Calculated properties

orthorhombic IrPtSn4Sr2 (Amm2, no. 38) | DFT (r2SCAN) | G 30.5 GPa | E 79.0 GPa | Poisson's ratio ν 0.30 | volumetric mass density 8.68 g/cm³ | bulk modulus of elasticity 60.1 GPa | universal elastic anisotropy index 1.1